Computed values

Within TPSS, Ti3Co3GeSi2 (P-62m) (at 12 GPa) is found to have an average DOS within approximately ±0.2 eV of the Fermi level of 0.694 states/eV per atom. GaYN2 (P4/mmm) was studied in LDA (remark: doubtful), where its average DOS within approximately ±0.2 eV of the Fermi level equals 0.162 states/eV per atom. Within optB88-vdW, trigonal HfMoSe3Te (P3m1) (+3.38% shear strain between [11-20] and [0001]) is found to have an average DOS within approximately ±0.2 eV of the Fermi level of 0.309 states/eV per atom, a strain-induced change in total energy of 0.567 meV/atom and a stress in shear of 0.215 GPa. Within GFN1-xTB (tight binding), a nanosheet of NbSSe (+1.5% biaxial strain in its plane) is found to have an average DOS within approximately ±0.2 eV of the Fermi level of 1.562 states/eV per atom, a strain-induced change in total energy of 3.399 meV/atom and an average in-plane stress (tensile positive) of 1.023 N/m. Within PBE+D3(BJ), orthorhombic MgAg2 (Cmcm) (at 4 GPa) is found to have an average DOS within approximately ±0.2 eV of the Fermi level of 0.312 states/eV per atom. Within PBEsol, tetragonal Pb2HfNbO6 (P4/mmm) is found to have an average DOS within approximately ±0.2 eV of the Fermi level of 0.361 states/eV per atom. Ni2Au2In3Sn3 (P3m1) was studied in PBE, where its average DOS within approximately ±0.2 eV of the Fermi level equals 0.328 states/eV per atom. Within PBEsol, hexagonal TaPbSe2 (P-6m2) (-1% uniaxial strain along [11-20]) is found to have an average DOS within approximately ±0.2 eV of the Fermi level of 0.409 states/eV per atom, a mean Fermi speed of 5.151 10⁵ m/s, a strain-induced change in total energy of 0.791 meV/atom and a tension-positive uniaxial stress of -1.183 GPa. trigonal Pb3C2Ge (P3m1) (+3% uniaxial strain along [0001]) was studied in r2SCAN+rVV10, where its average DOS within approximately ±0.2 eV of the Fermi level equals 0.253 states/eV per atom. Within PBEsol, orthorhombic VNbO4 (Cmmm) is found to have an average DOS within approximately ±0.2 eV of the Fermi level of 0.556 states/eV per atom, a near-EF spin polarization of 83.03 % and a maximum local spin moment of 1.488 μB. hexagonal tungsten mononitride (P6_3/mmc) was studied in PBEsol, where its average DOS within approximately ±0.2 eV of the Fermi level equals 0.388 states/eV per atom and its mean Fermi speed equals 8.243 10⁵ m/s. hexagonal Ni6Si2Ge (P-6) (on the lattice of Pd6Si2Ge) was studied in PBEsol, where its average DOS within approximately ±0.2 eV of the Fermi level equals 0.379 states/eV per atom. Within LDA, hexagonal vanadium nitride (P6_3/mmc) (-3% biaxial strain in the (0001) plane, other dimensions held) is found to have an average DOS within approximately ±0.2 eV of the Fermi level of 0.342 states/eV per atom, a mean Fermi speed of 3.210 10⁵ m/s, a strain-induced change in total energy of 40.30 meV/atom and a mean biaxial stress (tension positive) of -28.31 GPa. Within PBEsol, monoclinic TiPt2NiSi4 (Pm) (+1% biaxial strain in the (010) plane) is found to have an average DOS within approximately ±0.2 eV of the Fermi level of 0.592 states/eV per atom, a strain-induced change in total energy of 1.567 meV/atom and a mean biaxial stress (tension positive) of 1.709 GPa. hexagonal KGeAsI2 (P-6m2) (at 1.5 GPa) was studied in PBE, where its average DOS within approximately ±0.2 eV of the Fermi level equals 1.141 states/eV per atom. Within r2SCAN, FeCo2 (P-6m2) is found to have an average DOS within approximately ±0.2 eV of the Fermi level of 1.009 states/eV per atom, a near-EF spin polarization of -75.24 % and a maximum local spin moment of 2.622 μB. PbSi3C2Ge2 (Pm) was studied in PBE, where its average DOS within approximately ±0.2 eV of the Fermi level equals 0.296 states/eV per atom. A nanosheet of FeNiO4 was studied in PBE, where its average DOS within approximately ±0.2 eV of the Fermi level equals 0.358 states/eV per atom, its near-EF spin polarization equals -99.97 % and its maximum local spin moment equals 1.928 μB. orthorhombic W2GeSi3 (Amm2) was studied in LAK (remark: doubtful), where its average DOS within approximately ±0.2 eV of the Fermi level equals 0.073 states/eV per atom. Within rSCAN, Ir2Ni (P-3m1) is found to have an average DOS within approximately ±0.2 eV of the Fermi level of 1.203 states/eV per atom and a mean Fermi speed of 4.231 10⁵ m/s. orthorhombic Ta2SiGe (Pmmm) was studied in vdW-DF-cx, where its average DOS within approximately ±0.2 eV of the Fermi level equals 0.432 states/eV per atom. Within PBEsol, monoclinic Pt3PdSi4 (Pm) (+2% biaxial strain in the (010) plane, other dimensions held) is found to have an average DOS within approximately ±0.2 eV of the Fermi level of 0.249 states/eV per atom and a mean biaxial stress (tension positive) of 7.540 GPa. orthorhombic K2Au3 (Immm) (+2.4% biaxial strain in the (001) plane) was studied in r2SCAN+D3(BJ), where its average DOS within approximately ±0.2 eV of the Fermi level equals 0.197 states/eV per atom. trigonal NaGe2 (P-3m1) was studied in PBE, where its average DOS within approximately ±0.2 eV of the Fermi level equals 0.471 states/eV per atom and its mean Fermi speed equals 4.963 10⁵ m/s.